DFT results

Task: estimate the DFT-PBEsol result for NbH2 in P63mc.
Answer: thermal pressure coefficient at room temperature (PBEsol) 2.60 MPa/K and absolute value of the mean linear thermal expansion coefficient at room temperature (PBEsol) 5.3 10⁻⁶/K

Task: estimate the DFT-PBEsol result for C2 Mo1 Zr1 in #194.
Answer: thermal pressure coefficient at room temperature (PBEsol) 3.85 MPa/K